{"formula": "a free-standing (01-12) film of 8 cation layers cut from α (corundum, R-3c) Al2O3", "case": "indexed on a 4.8 × 4.8 × 13.0 Å cell, with 1 HCl taken up on each face per 24 Å² cell", "xc": "PBEsol on r²SCAN+rVV10 geometries", "remark": "not checked against measurements; sensitive to the arrangement of H", "abs(E_vac(top face) − E_vac(bottom face)) [eV]": 0.00}
{"formula": "freestanding ZrO2 membrane with (211) faces and 5 cation layers, derived from the antipolar orthorhombic Pbca polymorph", "case": "indexed in a 10.1 × 5.3 × 5.1 Å basis, double-sided H2O adsorption, 8 per side per 91 Å² cell", "xc": "LDA on r²SCAN+rVV10 geometries", "remark": "not checked against measurements; some molecules are loosely bound and turn easily; sensitive to the arrangement of H", "abs(E_vac(top face) − E_vac(bottom face)) [eV]": 0.00}
{"formula": "free-standing TiO2(101) thin film (rutile, P42/mnm, 6 cation layers)", "case": "(2×1) cell, 5 HF(ads)/50 Å² on each side", "xc": "r²SCAN on r²SCAN+rVV10 geometries", "remark": "not checked against measurements; some molecules are loosely bound and turn easily; sensitive to the arrangement of H", "abs(E_vac(top face) − E_vac(bottom face)) [eV]": 0.00}
{"formula": "a free-standing (010) film of 6 cation layers cut from monoclinic (P21/c) HfO2", "case": "with 1 HF taken up on each face per 26 Å² cell", "xc": "LDA on r²SCAN+rVV10 geometries", "remark": "not checked against measurements; sensitive to the arrangement of H", "abs(E_vac(top face) − E_vac(bottom face)) [eV]": 0.00}
{"formula": "a free-standing (111) film of 3 cation layers cut from monoclinic (P21/c) Hf0.5Zr0.5O2", "case": "Hf and Zr in alternate planes, with 4 H2O taken up on each face per 49 Å² cell", "xc": "LDA on r²SCAN+rVV10 geometries", "remark": "not checked against measurements; sensitive to the arrangement of H", "abs(E_vac(top face) − E_vac(bottom face)) [eV]": 0.11}
{"formula": "free-standing fluorite (Fm-3m) CeO2(100) slab with 6 cation layers", "case": "H2O coverage of 2 per 29 Å² on each side", "xc": "PBEsol on r²SCAN+rVV10 geometries", "remark": "not checked against measurements; sensitive to the arrangement of H", "abs(E_vac(top face) − E_vac(bottom face)) [eV]": 0.00}